crystal & system & functional & remark & average Bader charge of the cations in cation plane 1 [e] & average Bader charge of the cations in cation plane 2 [e] & average Bader charge of the cations in cation plane 3 [e] & average Bader charge of the cations in cation plane 4 [e] & average Bader charge of the cations in cation plane 5 [e] & average Bader charge of the cations in cation plane 6 [e] \\
\hline
a shorted capacitor of polar (Pca21) Hf0.5Zr0.5O2 (111) between Pt(111) electrodes & 6 cation planes thick, ordered alloy, fcc Pt strained to fit the film, abrupt single-domain model, polarization counted from cubic fluorite, with 1/2 O added for each outermost cation at its top interface, polarized away from the top interface, planes counted from the interface that the polarization points away from & r2SCAN+rVV10 & not checked against measurements; an electrode reconstructed & 2.66 & 2.68 & 2.67 & 2.67 & 2.67 & 2.58 \\